orthorhombic Pb3(B3O7)(NO3) [Pnma]; HSE06+D3; calculated direct band gap 4.57 eV
delafossite CuInO2 [R-3m]; RPBE; highest zone-center phonon frequency with LO-TO splitting 639 cm^-1